Calculated properties

Ru(0001) (clean), band of the symmetric C-H stretch of CH3 bonded to C (2 modes per cell) at the reacting site before the step ZnEt* → Zn* + Et* (earlier: ZnEt2 dissociates at its bond to Et), 1.0 nm² per periodic cell by rev-vdW-DF2 (remark: not checked against measurements) => IR band intensity per simulation cell (electric field along the surface normal) 18 km/mol
MoP (P-6m2, No. 187), self-supporting film (orientation (11-20), thickness 0.65 nm), 4 layers of atoms, upper face decorated with ordered nitrogen adatoms (5.6 nm⁻²), J ∥ [1-100], T = 300 K by RPBE on rescaled r²SCAN geometries (remark: not checked against measurements; functionals differ widely on its moments) => ballistic conductance per unit width for a Fermi level shift of -0.2 eV 3.27 G₀/nm, ballistic conductance per unit width for a Fermi level shift of -0.1 eV 3.29 G₀/nm, ballistic conductance per unit width for a Fermi level shift of +0.1 eV 3.15 G₀/nm, ballistic conductance per unit width for a Fermi level shift of +0.2 eV 3.62 G₀/nm
MgO, point defect Ni_Mg, charge -1, spin 1/2, about D2h symmetry, nucleus: Mg with 6 O at 2.05 to 2.11 Å, 4.2 Å from the atom with the most spin, mean of 2 alike by r²SCAN on HSE06 geometries => magnesium-25 quadrupole coupling constant eQV_zz/h -1.86 MHz, local spin population from Voronoi analysis 0.003 electrons
amorphous Ga-Zn mixed oxide with a molar Ga-to-Zn ratio of 1:2, O atom (bonded to 1 Ga and 2 Zn; 3.58 Å from the defect) at interstitial H (charge +1; as a hydroxyl; nearest metals Zn at 2.4 Å, Ga at 2.4 Å, Zn at 2.5 Å, Zn at 2.7 Å and Ga at 2.9 Å) by r2SCAN (remark: such values missed their lab check; a learned potential made the glass) => ¹⁷O QCC (C_Q) 5.76 MHz, asymmetry parameter of the nuclear quadrupole interaction 0.49
monoclinic ZrO2, Ge_Zr-Mg_Zr associate, charge -1, spin 1/2, about C1 symmetry, nucleus: Zr with 7 O at 2.05 to 2.31 Å, 3.64 Å from the atom with the most spin by DD-PBE0 on HSE06 geometries (remark: this charge is never the stable one) => ⁹¹Zr quadrupole coupling constant C_Q -30.5 MHz, local spin population from Voronoi analysis 0.000 electrons
gas-phase ligand exchange Rh(MeCp)(chd) + Al(CH3)3 → Rh(CH3)(chd) + Al(MeCp)(CH3)2, chd: 1,3-cyclohexadiene by ωB97X-D3(BJ) => change in entropy from reactants to products at 298 K and 1 bar 21.4 J/(mol K), change in zero-point energy on reaction -1.4 kJ/mol
hydroxylated α-Al2O3(1-102) substrate with 4.1 × 10¹⁴ terminal and 4.1 × 10¹⁴ bridging OH groups per cm², surface Al atom (bonded to 5 O, and to N of the adsorbate; 1.6 Å below the adsorbate-free surface's top heavy atom) beside intact adsorbed aniline, 0.82 nm⁻² coverage by r²SCAN+rVV10 => Al-O bond length (min) 1.78 Å, maximum Al–O bond length 2.00 Å, Al–N bond length to the adsorbate 2.03 Å
underdense amorphous InGaZnO4 of density 5.53 g/cm³, Zn atom (bonded to 4 O; 3.74 Å from the defect) at an O vacancy with one H 2.6 Å away (charge -1; as H on metal; the missing O was bonded to 2 In and 1 Zn; the metals nearest to the vacant site are In at 1.5 Å, In at 1.9 Å, Zn at 3.3 Å, Zn at 3.4 Å and Zn at 3.5 Å) by r2SCAN (remark: not checked against measurements; a learned potential made the glass; the structure isn't a minimum in HSE06; metals trap two of the electrons, and in HSE06 such forms are almost never as stable as charge +1; without the cell's charged background, about 0.2 eV higher per unit of positive charge; with the core hole its sign may differ) => initial-state Zn 1s binding energy relative to the average for zinc in the defect-free film 0.02 eV, change in the atom's initial-state Zn 1s binding energy on introducing the defect -0.35 eV
NH2/NH-terminated β-Si3N4(0001) (6.0 NH2 nm⁻², 6.0 NH nm⁻²), band of the antisymmetric N-H stretch of weakly hydrogen-bonded NH2 bonded to Hf and Si (one mode per cell) at the reacting site before the step N-HfCl3* + N2H4 → N-HfCl2(NHNH2)* + HCl (earlier: HfCl4 binds at N-H and loses Cl as HCl), 1.5 nm² per periodic cell by PBEsol => ⟨d⟩ of the stretching bonds 1.025 Å
gas-phase dissociation Hf(SiH3)(NMe2)3 → Hf(NMe2)3 + SiH3 by B2GP-PLYP-D3(BJ)//ωB97X-D3(BJ) (remark: not checked against measurements) => ΔE_diss(0 K) 3.18 eV
amorphous In-Zn oxide (In:Zn = 1:5), In atom (bonded to 5 O and 1 H; to 6 O without the defect; 2.38 Å from the defect) at an O vacancy holding two H (charge +2; as one H on metal and a hydroxyl; the missing O was bonded to 2 In and 2 Zn; nearest metals Zn at 1.8 Å, In at 2.4 Å, In at 2.4 Å, Zn at 2.8 Å and Zn at 3.6 Å) by r2SCAN (remark: not checked against measurements; a learned potential made the glass; without the cell's charged background, about 0.2 eV higher per unit of positive charge; with the core hole its sign may differ) => initial-state In 1s binding energy relative to the average for indium in the defect-free film 0.87 eV, change in the atom's initial-state In 1s binding energy on introducing the defect 0.64 eV
the reaction MoO2Cl2* → MoO2Cl* + Cl* on Mo(321) precovered with 5.4 Si per nm², 1.11 nm² cell by harmonic transition-state theory on rev-vdW-DF2 (remark: this method missed its lab check on clean surfaces' barriers; it may split as it lands; the barrier may be too high, as the path starts above the reactants' lowest state; may be too fast, as any rise to the separated fragments isn't counted) => log10 k_f(200 °C) in s⁻¹ 7.2, log10 k_f(300 °C) in s⁻¹ 8.3, log10 k_f(400 °C) in s⁻¹ 9.0